Within r2SCAN, Hf₂VAl (space group P4/mmm) is found to have a log moment slope with log volume of 1.05 and a hydrostatic bulk modulus of 121 GPa.
Ag₂SbTe₅ (space group P1̄) was studied in r²SCAN+rVV10, where its bulk modulus equals 55 GPa.
Ag₆ZnAl₂ (space group C2/c) was studied in r2SCAN, where its plasma frequency equals 6.86 eV, its rms Fermi velocity equals 11.4 ×10⁵ m/s, its resistivity times mean free path equals 12.3 ×10⁻¹⁶ Ω m², its lowest plasma frequency equals 6.51 eV, its highest plasma frequency equals 7.06 eV and its resistivity times mean free path along best axis equals 11.7 ×10⁻¹⁶ Ω m².
V12Al3Sn (space group Pmmm) was studied in r2SCAN, where its states at Fermi level with spin-orbit coupling equals 1.04 per eV per atom.
CaScPd2Ga2 (space group P-3m1) was studied in r2SCAN, where its quadrupole coupling size (Sc) equals 1.93 MHz, its highest NQR line (Sc) equals 0.414 MHz, its field gradient Vzz (Pd) equals 9.14 ×10²¹ V/m², its field gradient's asymmetry (Pd) equals 0.00, its quadrupole coupling size (Pd) equals 146 MHz and its highest NQR line (Pd) equals 43.8 MHz.
Sr₃Ag₂As₄ (space group C2/m) was studied in r²SCAN+rVV10, where its volume equals 25.0 Å³ per atom.
Within r2SCAN, HfZr₅ (space group P6/mmm) is found to have a states at the Fermi level per eV per atom of its element (Hf 5d) of 0.61 and a states at the Fermi level per eV per atom of its element (Zr 4d) of 0.66.
Within r2SCAN, Sr₂Pd₄As₃P (space group P4̄m2) is found to have a volume of 19.6 Å³ per atom.
K3Na3SnI8 (space group R-3m) was studied in r²SCAN+rVV10, where its band centre from the valence band top (filled shells, I 5p) equals -1.67 eV.
RbAg2FeV2O8 (space group P-3) was studied in HSE06, where its calculated least direct gap equals 3.27 eV.
Sr₆Au₅P (space group Immm) was studied in r2SCAN, where its absorption of a small sphere in water (400 to 700 nm) equals 29 μm²/μm³ and its absorption of a small sphere in water (700 to 1350 nm) equals 11 μm²/μm³.
Cs₂SnSe₃ (space group C2/m) was studied in HSE06, where its calculated least direct gap equals 2.80 eV, its calculated band gap with spin-orbit coupling equals 2.75 eV and its calculated least direct gap with spin-orbit coupling equals 2.75 eV.